wurtzite ZnTe [P6_3mc, hexagonal]
functional: r2SCAN+rVV10
net moment: 0.0 μB per atom

Cs2HfP2 [Ibam, orthorhombic]
functional: PBE
net moment: 0.0 μB per atom